Simulation summary

compound, case, theory, remark, result
4H-carborundum, "P–F defect pair (P(C)–F(i)), 4H polytype, charge 0, on the C site with 4 Si at 1.88 to 1.90 Å, atom: Si with 3 C at 1.87 to 1.90 Å, 1 F at 2.01 Å and 1 P at 2.18 Å, 2.0 Å from the defect", r2SCAN, -, Bader charge of Si (ground state) 2.69 e; change in the Bader charge of Si (from the perfect crystal) -0.04 e
Al(N(CH3)2)Cl2 adspecies on the (110) surface of Al/Co-terminated CoAl, -, detailed balance with unit sticking on rev-vdW-DF2, "this method missed its lab check on binding energies; some starts fell apart, so it may be short-lived", log10 of the desorption rate constant in s⁻¹ (200 °C) -5.8; log10 of the desorption rate constant in s⁻¹ (300 °C) -1.7; log10 of the desorption rate constant in s⁻¹ (400 °C) 1.2
non-crystalline AlOF, "reaction Al* + 3 F* + 2 Hacac(g) → Al vacancy + AlF(acac)2(g) + 2 HF(g) at a top Al atom (originally bonded to 4 F and 2 O), in a rebuilt form of the surface, 1.39 nm² cell", rev-vdW-DF2//r2SCAN+rVV10, r2SCAN+rVV10 missed its lab check on which materials etch; one site of one small amorphous model, overall reaction energy per atom removed 3.80 eV
"a-InGaZnO4 (low density, 5.53 g/cc)", "O atom (bonded to 2 Ga; 3.76 Å from the defect) at interstitial H (charge +1; as a hydroxyl; nearest metals In at 2.6 Å, In at 2.7 Å, Zn at 2.8 Å, Zn at 3.0 Å and In at 3.1 Å)", r2SCAN, such values missed their lab check; a learned potential made the glass, quadrupole coupling C_Q of ¹⁷O 4.88 MHz; field-gradient asymmetry η 0.88
gaseous GaCl2(NH3), name: amminedichlorogallium, ωB97M-V//ωB97X-D3(BJ), -, change in the cation's energy on relaxing from the neutral's geometry -1.38 eV; change in the anion's energy on relaxing from the neutral's geometry (the anion is in loosely held pieces) -0.98 eV
initially clean Al(100) after adsorption of 3.1 O atoms per nm², "reaction 1/2 O2(g) → O(surface), 1.27 nm² cell", r2SCAN+rVV10, "this method missed its lab check; a rebuilt layer, which a real surface needn't reach", mean reaction energy (from zero up to this coverage) -4.66 eV; mean reaction energy (from 0.8 per nm² up to this coverage) -4.85 eV
"He–Au pair (neutral atoms, isolated)", "lowest electronic state found, relative to the separate atoms", scalar-relativistic ωB97M-V, not checked against measurements, interaction energy (1.4 Å apart) 3.387 eV; interaction energy (1.5 Å apart) 2.315 eV; interaction energy (1.6 Å apart) 1.632 eV; interaction energy (1.8 Å apart) 0.872 eV; interaction energy (2 Å apart) 0.489 eV; interaction energy (2.2 Å apart) 0.274 eV
Lu-substituted wurtzite Al0.67Sc0.33N (8.33% cation-site substitution), "stress-free, one quasi-random Al28Sc16Lu4N48 cell, uniform polarization reversal through the layered hexagonal structure", LDA, the same calculation in r2SCAN+rVV10 missed its lab check; real films switch at far lower fields, intrinsic coercive field from the path's steepest slope (forward) 7.0 MV/cm; intrinsic coercive field from the path's steepest slope (backward) 6.7 MV/cm
elementary step AlHCl2* + * → AlCl2* + H* on Ni(111), -, optB88-vdW//rev-vdW-DF2, this method puts whole depositions too far uphill, reaction energy (each species adsorbed separately) -0.78 eV
N2O(ads) on Cu(111), -, optB88-vdW//rev-vdW-DF2, the same calculation in rev-vdW-DF2 missed its lab check, "adsorption energy (negative if bound) -0.20 eV; formation energy (against NH3(g), H2O(g) and H2(g)) 4.09 eV"
HCN(ads) on Co(0001), -, optB88-vdW//rev-vdW-DF2, the same calculation in rev-vdW-DF2 missed its lab check on binding energies, harmonic free energy of adsorption at 10 Pa (200 °C) -0.53 eV; harmonic free energy of adsorption at 10 Pa (300 °C) -0.28 eV; harmonic free energy of adsorption at 10 Pa (400 °C) -0.02 eV
reaction Rh(Me-amd)(CO)* → Rh(Me-amd)* + CO* on Al/Rh-terminated RhAl(110), "Me-amd: N,N'-dimethylacetamidinate", rev-vdW-DF2, this method missed its lab check, activation barrier from the adsorbed reactant 0.85 eV